{"formula": "amorphous Ti0.62Si0.38 contact on Si (sample 1) with As in place of the Si atom at site 8 in the film (adjacent to 6 Ti and 2 Si)", "xc": "r²SCAN", "dopant-induced volume change [Å^3]": 1.03, "residual energy (dopant removed) [eV]": 0.00010, "magnitude of the irreversible volume change left after dopant removal [Å^3]": 0.0048}
{"formula": "oxygen adsorbed on Rh(111) strained by +1.5%", "xc": "BEEF-vdW (VASP, free layers: 2, k points: 12, layers: 7)", "E_ads(O) at 1/4 ML [eV]": -1.87}
{"formula": "oxygen adlayer formed by exposing Os(0001) to 100 langmuirs of O2 at 300 K", "xc": "kinetic Monte Carlo on BEEF-vdW (Quantum ESPRESSO, hop ceiling: 0.01, runs: 64)", "oxygen surface coverage [ML]": 0.66}
{"formula": "B_Si at the a-Hf0.50Si0.50/Si contact (plane 3, site 2, 4 Si neighbours, sample 1)", "xc": "r2SCAN (our DFT code, on VASP's structure, k points: 4, spin orbit: False)", "impurity segregation energy from the bulk [eV]": -0.58, "change in electron Schottky barrier height [eV]": 0.560}